First-principles data

| formula | symmetry | system | measured | functional | remark | result |
|---|---|---|---|---|---|---|
| SnGaPt₆ | P4/mmm, No. 123 | - | - | GGA-PBE | - | unit-cell parameter a 4.004 Å; lattice constant c 7.993 Å |
| ordered PbSe₀.₅S₀.₅(110) | P4/mmm, No. 123 | 9.2-Å-thick slab | - | PBE0@PBE | - | CBM depth below vacuum 3.2 eV |
| In₂Au | - | film with its surfaces parallel to the (111) planes, ~11 Å thick | - | GGA-PBE | - | computed band gap 0.0 eV |
| C40 TaGe₂(0001) | - | 11.2-Å-thick slab | - | MACE-MPA-0 (machine-learned potential) | - | surface energy γ 1.5 J/m² |
| scheelite VLuO₄ | - | - | - | GGA-PBE | - | maximum phonon frequency at Γ (simulation cell) 806.9 cm^-1 |
| GeSb2Te4 | R-3m | Au substituting for Ge, 1 in 4 | - | GGA-PBE | - | mean density of states in a window of roughly ±0.4 eV centred on EF 0.463 states/eV per atom |
| Nb₃Ta₂Ti₃C₄ | P3m1, No. 156 | - | - | GGA-PBEsol | - | ΔEf -0.6 eV per atom |
| HfTaPtSe6 | Cm | - | - | PBE+D3(BJ) | - | unit-cell parameter a 18.44 Å; cell parameter along the b axis 3.635 Å; lattice constant c 5.985 Å; density ρ 8.515 g cm⁻³; average nearest-neighbor distance ⟨dNN⟩ 2.550 Å; conventional unit-cell parameter β 90.15 ° |
| CoPtO₂ delafossite(11-20) | - | 7.1-Å-thick slab | - | GGA-PBE | - | average nearest-neighbor distance ⟨dNN⟩ 1.909 Å; slab thickness between the outermost nuclei 5.675 Å; shortest interatomic contact 1.861 Å |
| ScGe₂SbS₅ | P3m1, No. 156 | - | - | rev-vdW-DF2 | - | mean atomic volume 21 Å^3/atom |
| B₂NP(11-20) | P3m1, No. 156 | 4.3-Å-thick slab | - | GGA-PBE | - | E_vac − E_VBM 5.4 eV |
| orthorhombic PdGe(001) | - | 6.2-Å-thick slab | - | PET-OMAD-S (machine-learned potential) | - | surface energy γ 1.3 J/m² |
| AlWMo₂ | Imm2, No. 44 | - | - | WC | - | mean density of states in a window of roughly ±0.4 eV centred on EF 0.698 states/eV per atom |
| WGeSi | I4mm, No. 107 | - | - | GGA-PBEsol | - | mean density of states in a window of roughly ±0.2 eV centred on EF 0.181 states/eV per atom; average band velocity magnitude at EF 4.716 10⁵ m/s |
| Cs2MnH5F | I4mm | - | - | GGA-PBEsol | - | computed band gap 1.7 eV |
| YMg₄Ca | P-6m2, No. 187 | - | - | revPBE | - | mean density of states in a window of roughly ±0.4 eV centred on EF 0.820 states/eV per atom |
| HfZr3CN3 | R3m | neutral Hf vacancy, 32-atom cell | - | GGA-PBE | - | mean density of states in a window of roughly ±0.4 eV centred on EF 0.231 states/eV per atom |
| ReMoS₂Te₂ | Imm2, No. 44 | neutral Te vacancy (V_Te) (next to 1 Mo and 2 Re), 24-atom simulation cell | - | AM05 | - | mean density of states in a window of roughly ±0.4 eV centred on EF 0.390 states/eV per atom |
| CdHgSeTe | R3m | (11-20) surface, 8.9 Å film | - | GGA-PBEsol | - | surface energy γ 0.2 J/m² |
| ZrSSe | P63mc | sheet, 2 layers | - | GGA-PBE | doubtful | E_vac − E_VBM 6.1 eV |
| Sn₃SSe₅ | - | Cl incorporated on the Se sublattice (Cl_Se) (site 4 of 5) in a sheet, 1 out of 15 | - | GGA-PBEsol | - | substitutional energy -0.9 eV |
| Bi₂O₂Se | I4/mmm, No. 139 | - | - | HSE06+D3(BJ) | - | computed largest spacing between adjacent energy levels near the Fermi level 1.144 eV; computed E_LUMO − E_HOMO 1.144 eV |
| ZnGeN₂(11-20) | R3m, No. 160 | 4.8-Å-thick slab | - | GGA-PBEsol | doubtful: it includes the strain energy of another functional's geometry | surface energy γ 1.4 J/m² |
| wurtzite AlN(11-20) | P6₃mc, No. 186 | 9.3-Å-thick slab | bulk AlN (adamantine, P63mc): band gap 6.2 eV (300 K) | r²SCAN | - | computed band gap 3.5 eV |